First-principles data

The point defect Fe_{Al} in Al2 S5 Sr2 [#63] was studied in derived from HSE06, and from the study of a defect (r2SCAN, against HSE06's band edges), where its distance of Fe's acceptor level from the nearer band edge equals 1.71 eV.